{"formula": "gas-phase abstraction Ni(Me-amd)2 + CH3 → Ni(CH3NC(CH2)NCH3)(Me-amd) + CH4", "case": "Me-amd: N,N'-dimethylacetamidinate", "xc": "PW6B95-D3(BJ)//ωB97X-D3(BJ)", "remark": "the same calculation in ωB97M-V missed its lab check on activation energies", "enthalpic barrier at 298 K from infinitely separated reactants along the doublet reaction path [kJ mol⁻¹]": 30.8}
{"formula": "amorphous multicomponent oxide with In, Ga and Zn cations in a mole ratio of 3:1:2", "case": "O atom (neighbours Ga at 1.86 Å (which has 4 O), Zn at 1.86 Å (4 O), In at 2.18 Å (6 O)), defect-free quenched configuration #6, spectral broadening 1 eV, measured ZnO peak used as the energy calibration standard", "xc": "r2SCAN with half a core hole", "remark": "such values missed their lab check; a learned potential made the glass", "oxygen K-edge XAS onset (0.25 Mb cross-section threshold) [eV]": 531.97, "centre of gravity of the oxygen K-edge X-ray absorption spectrum over 528–548 eV [eV]": 538.75, "photon energy of the 1st of 4 absorption maxima at the oxygen K edge [eV]": 534.5, "energy of the 2nd of 4 peaks in the O K-edge XANES [eV]": 538.0, "energy position of peak 3 of 4 in the O K-edge absorption spectrum [eV]": 540.4, "position of the 4th of 4 absorption peaks at the O K edge [eV]": 543.3}
{"formula": "ruthenium monoaluminide (RuAl)", "sg": "Pm-3m", "case": "isolated 4.01 nm thick (110) slab, thickness of 19 atomic planes", "xc": "PBEsol on rescaled r2SCAN geometries", "remark": "this method missed its lab check on elements' work functions", "WF [eV]": 4.83}
{"formula": "monoclinic ZrO2", "sg": "P21/c", "case": "Nb on Zr's site next to Sc on Zr's site, charge -1, spin 1/2, about C1 symmetry, nucleus: O with 1 Nb at 2.04 Å and 2 Zr at 2.05 to 2.18 Å, 2.04 Å from the atom with the most spin", "xc": "r2SCAN on HSE06 geometries", "oxygen-17 quadrupole coupling constant (QCC) [MHz]": -1.23, "integrated spin magnetization in the atom's Voronoi volume [electrons]": 0.025}
{"formula": "HfO2/SiO2/Si(001)", "case": "Si atom (bonded to 1 O at 1.61 Å and 3 Si at 2.33 to 2.35 Å; bonded to the added O; 7.5 Å into the Si from the Si/SiO2 interface at the channel's upper face) at interstitial O (charge 0; 6.5 Å into the Si from the Si/SiO2 interface at the channel's upper face) in a stack", "xc": "PBEsol ΔSCF on HSE06 geometries", "remark": "atoms' shifts narrowly missed their lab check; one small model of the interface; the frozen core made Si's shifts 12% too large in test molecules", "ΔBE (Si 2p, same atom, with defect minus without) [eV]": 0.49, "contribution of initial-state effects to the silicon 2p XPS shift compared with the same atom without the defect [eV]": 0.20, "contribution of final-state screening to the silicon 2p XPS shift compared with the same atom without the defect [eV]": 0.29}
{"formula": "reaction of HF with Ge(OH)3(NHGeF3) in water to give GeF4 and Ge(OH)3(NH2)", "case": "undissociated species, c = 1 mol/L, pure H2O as implicit solvent only", "xc": "r2SCAN-D4/SMD//B3LYP-D4", "remark": "checked against only a few measurements; the continuum hydrates HF too weakly", "reaction free energy at 25 °C [kJ mol⁻¹]": -7.6}
{"formula": "SiMe2(NMe2)2 adsorbed on chlorinated monoclinic HfO2(-111), with 2.3 terminal Cl and 6.9 bridging Cl per nm²", "case": "not dissociated, surface concentration 0.76E14 cm-2", "xc": "ωB97M-V//r2SCAN+rVV10", "remark": "not checked against measurements", "adsorption energy (negative if bound) [eV]": -0.61}
{"formula": "pristine Ni(111)", "case": "ordered monolayer of the thiol C11H24OS (R-SH → RS* + ½ H2, R = 11-hydroxyundecyl), 3.85 molecules/nm², 1 per cell", "xc": "r2SCAN+rVV10 on rev-vdW-DF2 geometries", "remark": "this kind of calculation missed its lab check; such changes were mostly too negative", "work function shift relative to the uncoated surface [eV]": -1.44}
{"formula": "PH3 on the SrO-terminated, hydroxylated tetragonal SrTiO3(001) surface (3.3 nm⁻² OH bridging two Sr atoms, 3.3 nm⁻² lattice OH)", "case": "not dissociated, surface concentration 0.83E14 cm-2", "xc": "r2SCAN+rVV10", "remark": "the real surface's reconstruction is left out; the surface is metastable, as it has a lower form", "q_ads (Bader, net) [e]": -0.02, "adsorbate-induced shift of the vacuum level [eV]": 0.00}
{"formula": "perovskite SrZrO3 with 1 Ca for Zr and 1 O vacancy in 8 formula units", "case": "lowest arrangement found, stress-free, space group P1, pseudocubic axes a ≤ b ≤ c", "xc": "LDA", "remark": "not checked against measurements", "a-axis lattice constant [Å]": 4.061, "b [Å]": 4.075, "lattice constant c [Å]": 4.080, "formula unit volume Vfu [Å3]": 67.51, "mean octahedron–anion–octahedron bond angle [°]": 153.2, "greatest deviation of any interaxial angle from 90° [°]": 0.7}
{"formula": "gallium(III) phosphide (GaP)", "case": "Nb-on-Ga substitution, charge +1, spin 1/2, about D2d symmetry, nucleus: Ga with 4 P at 2.36 Å, 7.72 Å from the atom with the most spin, mean of 8 alike", "xc": "DD-PBE0 on HSE06 geometries", "integrated spin magnetization in the atom's Voronoi volume [electrons]": 0.001}
{"formula": "CF2 adsorbed on Si(111), with one OH on each top Si atom", "case": "coverage 0.87 per nm², intact", "xc": "ωB97M-V//r2SCAN+rVV10", "remark": "not checked against measurements; an idealized termination; at best metastable, as a reacted form is lower in r2SCAN+rVV10", "adsorption energy (negative if bound) [eV]": -0.35}
{"formula": "amorphous oxide of In and Ga in the atomic ratio 1:2", "case": "H atom (neighbours In at 1.79 Å (which has 4 O), In at 2.27 Å (5 O); nearest O at 2.29 and 2.72 Å) at an O vacancy holding one H (charge 0; as H on metal; the missing O was bonded to 4 In; nearest metals In at 2.0 Å, In at 2.3 Å, In at 2.4 Å, Ga at 3.4 Å and Ga at 3.6 Å)", "xc": "LAK on r2SCAN geometries", "remark": "not checked against measurements; a learned potential made the glass; it may ionize in a larger cell; this form is never the stable one in HSE06", "¹H Fermi contact hyperfine coupling [MHz]": 24.8, "smallest-magnitude principal value of the ¹H hyperfine tensor [MHz]": 24.2, "second-strongest principal hyperfine coupling to the hydrogen-1 nucleus [MHz]": 24.4, "principal ¹H hyperfine coupling constant of greatest magnitude [MHz]": 25.7}
{"formula": "rutile GeO2", "sg": "P42/mnm", "case": "interstitial Ta, in the lowest form on its migration path", "xc": "GGA-PBEsol", "remark": "a rival form or path lies close; not checked against measurements", "lowest of the three principal elastic dipole components, charge +3, Fermi level pinned to the VBM (positive = lattice dilation) [eV]": 37.9, "P2 (principal elastic dipole components ordered P1 ≤ P2 ≤ P3, positive = expansive), q = +3, EF = E_VBM [eV]": 49.2, "P_max(q = +3, EF = E_VBM), largest eigenvalue of the elastic dipole tensor (positive = expansion) [eV]": 52.4}
{"formula": "a free-standing (101) film of 8 cation layers cut from polar orthorhombic (Pca21) Hf0.5Zr0.5O2", "case": "polar axis c, Hf and Zr in alternate planes, 1×2 cell, with 1 × (O²⁻ added on the positive face and O²⁻ taken off on the negative face) per 74 Å² cell", "xc": "r2SCAN+rVV10", "remark": "not checked against measurements", "expansion (+) or contraction (−) of the 1–2 cation layer spacing relative to bulk (numbering starts at the face the polarization points toward) [%]": -19.7, "expansion (+) or contraction (−) of the 2–3 cation layer spacing relative to bulk (numbering starts at the face the polarization points toward) [%]": 8.8, "expansion (+) or contraction (−) of the 3–4 cation layer spacing relative to bulk (numbering starts at the face the polarization points toward) [%]": -1.5, "expansion (+) or contraction (−) of the 4–5 cation layer spacing relative to bulk (numbering starts at the face the polarization points toward) [%]": 0.2, "expansion (+) or contraction (−) of the 5–6 cation layer spacing relative to bulk (numbering starts at the face the polarization points toward) [%]": -0.6, "expansion (+) or contraction (−) of the 6–7 cation layer spacing relative to bulk (numbering starts at the face the polarization points toward) [%]": 3.7}
{"formula": "α-quartz SiO2(10-10) with 7.6 vicinal silanols per nm²", "case": "etch step (*O)Si(OH)3 + H2O(g) + H2O(g) → *OH + H2O(g) + Si(OH)4(g) (H2O breaking the last Si-O back bond, with a second H2O as the proton's relay; once the site has reacted with 2 H2O), 1.31 nm² cell", "xc": "HSE06-D3(BJ)//r2SCAN+rVV10 with a CCSD(T) cluster correction", "remark": "not checked against measurements; a better way to the gas may need less; other bonds change too", "energy required to desorb both gaseous products [eV]": 1.69}